Computed values

At the transition-state theory on r²SCAN+rVV10 (no better than guessing on published processes) level, the initial uptake of tricarbonyl(1,3-cyclohexadiene)ruthenium after the inhibitor (dimethylamino)trimethylsilane (100 Pa; a layer with a one-molecule gap in each cell wherever it stays, which leaves SiOCH with none) on bare Cu(111) versus methylated amorphous SiO2 (a model of SiOCH), with 2.8 Si-CH3 and 1.4 OH per nm² (precursor at 10 Pa) (remark: this method missed its lab check on sticking probabilities; first steps on ideal surfaces, not a film's selectivity; one patch of a glass that a learned potential made; the limits are for a further step that takes 1 s or no time; the slab may have a lower form; this approach missed its lab check on selectivity) shows a minimum log10 ratio of the uptake rate on Cu(111) to that on SiOCH at 150 °C of 14.6, a minimum log10 ratio of the uptake rate on Cu(111) to that on SiOCH at 250 °C of 12.8, a minimum log10 ratio of the uptake rate on Cu(111) to that on SiOCH at 350 °C of 9.5, an upper limit of log10(R_Cu(111)/R_SiOCH) for uptake at 150 °C of 15.6, an upper limit of log10(R_Cu(111)/R_SiOCH) for uptake at 250 °C of 14.8 and an upper limit of log10(R_Cu(111)/R_SiOCH) for uptake at 350 °C of 13.5.